ferroelectric orthorhombic hafnium dioxide, Hf-site Al complexed with Hf-site Y (AlHf–YHf), charge -1, spin 1/2, about C1 symmetry, nucleus: O with 2 Hf at 2.05 to 2.09 Å and 1 Y at 2.13 Å, 2.93 Å from the atom with the most spin by r2SCAN on HSE06 geometries (remark: this charge is never the stable one; the electron may be partly the host's own; in a test radical the isotropic part was over 25% off the all-electron value) → a$_{iso}$(¹⁷O) -4.83 MHz, ¹⁷O anisotropic HFCC A$_{aniso}$ (A∥ = A$_{iso}$ + 2A_aniso) -4.13 MHz